| formula | space group | theory | lowest zone-center optical phonon frequency (negative if imaginary) [cm-1] |
|---|---|---|---|
| Hg4BeTe5 | Cm, No. 8 | PBEsol | 20.53 |
| FeMgF4 | C2/c, No. 15 | PBEsol | 117.4 |
| AlSnS2 | I4/mcm | PBEsol | 60.22 |
| ZnCoIr2 | R3m, No. 160 | MACE-MPA-0 (machine-learned potential) | 64.21 |
| GaRuMg2 | P6_3/mmc, No. 194 | PBEsol | 83.92 |
| AlRuMo | I4mm, No. 107 | PBEsol | 241.6 |
| GaZnPdRu | F-43m, No. 216 | PBEsol | 180.1 |
| InRuSc | P-62m, No. 189 | PET-MAD-S 1.6 (machine-learned potential) | 65.58 |
| AuSnAs | C2 | optB88-vdW | 46.01 |
| Fe3As | Pm-3m, No. 221 | MACE-MPA-0 (machine-learned potential) | 113.7 |
| Pd8Sn | I4/mmm | SevenNet-l3i5 (machine-learned potential) | 89.97 |
| RuIr2NiAl4 | P4mm | PBEsol | 86.54 |
| RbK4F5 | C2/m | PBEsol | 69.92 |
| Bi2ScSbTe6 | Pm, No. 6 | rVV10 | 38.22 |
| Ru2MoHf3 | P4/mmm, No. 123 | PBEsol | 75.79 |
| Ga6Ni5 | Immm, No. 71 | PBEsol | 97.99 |